DFT results

Br4Cs2F2Sn (C2/m, #12) by vdW-DF-cx -> formation enthalpy -2.08 eV/atom
C3H5ClN2S (P21/c, #14) by rVV10 -> formation enthalpy -0.18 eV/atom